Calculations on MnCoAs(100) surface (No. 25) (5.3 Å thick) with DFT (LDA) yield a net magnetic moment μ of 1.37 μ_B/atom.
With DFT-PBEsol, we obtain for Rh3CoNi2 (No. 155) a net magnetic moment μ of 0.88 μ_B/atom.
Calculations on SrPbHfRuO6 (No. 47) with DFT-PBE (remark: doubtful) yield a net magnetic moment μ of 0.20 μ_B/atom.
Calculations on ThCr2Si2-type SrCo2P2(101) surface (3.5 Å thick) with DFT-PBEsol yield a net magnetic moment μ of 0.34 μ_B/atom.
Calculations on Co2P (P-62m) with DFT-PBE yield a net magnetic moment μ of 0.36 μ_B/atom.
Calculations on a sheet of 1T-CrTe2 (P-3m1) (5 layers) with vdW-DF-C09 yield a net magnetic moment μ of 0.81 μ_B/atom.
Calculations on NaCrSe2(11-20) surface (No. 166) (5.6 Å thick) with DFT-PBEsol yield a net magnetic moment μ of 0.75 μ_B/atom.
Calculations on Ru2CoSn(110) surface (No. 225) (4.3 Å thick) with DFT-PBEsol yield a net magnetic moment μ of 0.61 μ_B/atom.
Calculations on the (001) surface of nickelous oxide (NiO) (No. 225) (4.1 Å thick) with LDA+U (remark: not the ground state) yield a net magnetic moment μ of 1.00 μ_B/atom.
Calculations on VTaO4 (Cmmm) with DFT-PBE yield a net magnetic moment μ of 0.33 μ_B/atom.
Calculations on Fe2CoO3(001) surface (No. 139) (6.3 Å thick) with DFT-PBEsol (remark: doubtful) yield a net magnetic moment μ of 1.83 μ_B/atom.
With DFT-PBE, we obtain for a (100) film of IrCo2Ni (about 10 Å thick ({100} on the underlying tetragonal axes), with Rh for the outermost Co) a net magnetic moment μ of 1.05 μ_B/atom.